DFT results

ordered Mg$_{0.75}$Cd$_{0.25}$Te (No. 215), substitutional Gd on the Mg site ($\mathrm{Gd_{Mg}}$), atomically ordered alloy
functional: hybrid DFT (HSE06)
Gd–Te nearest-neighbour bond length for charge +1: 2.94 Å
displacement of Gd from the lattice site in charge state +1: 0.02 Å
Gd–Te nearest-neighbour bond length for charge -1: 2.96 Å
displacement of Gd from the lattice site in charge state -1: 0.34 Å